Simulation summary

| Crystal | Symmetry | Case | Theory | Remark | Result |
|---|---|---|---|---|---|
| Nb3Te2 | I4/mmm | - | optB86b-vdW | - | mass density 7.91 g cm⁻³; energy relative to competing phases -9 meV per atom; D(EF) 0.52 per eV per atom |
| WCo3 | P-6m2 | - | r2SCAN, from the optical spectrum | - | intraband plasma frequency 4.88 eV |
| FeCoSi | Pnma | - | DFT (r2SCAN) | - | ⟨ε2^inter⟩ (λ = 800–2500 nm) 26.0; spectrally averaged (700–1350 nm) volume-normalised absorption of a small nanosphere in water 6.3 μm² per μm³; spectrally averaged (400–700 nm) volume-normalised absorption of a small nanosphere in water 16.2 μm² per μm³ |
| MgCdTe2 | R3m | (11-20)-oriented surface | DFT (r2SCAN) | - | ionization energy 5.79 eV |
| Ba3ZnO4 | Pnma | - | hybrid DFT (HSE06) | - | calculated direct band gap 3.11 eV |
| lutetium disilicate | P43212 | - | DFT (r2SCAN) | - | Λ at κ_cum/κL = 0.5 (r2SCAN phonon BTE, 600 K) 26.9 nm; isotopically pure average lattice thermal conductivity at 600 K (r2SCAN, BTE) 3.41 W/m-K; 4-phonon to total scattering rate ratio for heat-carrying modes (phonon BTE, r2SCAN, 600 K) 8.0 % |
| YCuS2 | P63/mmc | (0001)-oriented surface | DFT (r2SCAN) | may be polar | surface energy per unit area 1.61 J/m^2 |
| YNi3Si2 | Imma | (101)-oriented surface, nonmagnetic calculation | DFT (r2SCAN) | - | surface energy per unit area 1.62 J/m^2 |
| Na2LiTiF6 | P21/c | - | r2SCAN+U | the magnetic order is undecided | magnetic moment 0.10 Bohr magnetons per atom |
| Ni7InAs2 | I4/mmm | - | isotropic Eliashberg theory in r2SCAN | - | Tc from the isotropic Eliashberg equations using r2SCAN with any SOC correction applied 0.0 K |
| Ti4Zn3Al | Pmmm | - | DFT (PBEsol) | - | magnetic moment 0.00 Bohr magnetons per atom |
| BaNiTeO6 | P312 | - | r2SCAN+U | - | formation energy per atom -1.64 eV/atom |